First-principles data

crystal & space group & system & functional & remark & magnetization M [Bohr magnetons per atom] \\
\hline
EuGe2P2 & R-3m & - & r²SCAN+rVV10 & - & 1.40 \\
FeCuAs2O6 & R3 & - & HLE17 & doubtful & 0.30 \\
CoCr2Se4 & C2/m & -1.5% biaxial strain in the (001) plane & OFR2 & - & 1.00 \\
CrPt9Ag2 & P4/mmm & spins ferromagnetic & GGA-PBEsol & - & 0.22 \\
TiMnTe4 & P-3m1 & -1.5% biaxial strain in the (0001) plane & HSE & - & 0.54 \\
La2MnAlO6 & P4/mmm & - & mTASK & - & 0.40 \\
ZrVS2Se2 & P-6m2 & on the lattice of MoVS2Se2 & HSEsol & - & 0.18 \\
MgTaCo4Ga2 & P4/mmm & +0.75% uniaxial strain along [110] & OFR2 & - & 0.17 \\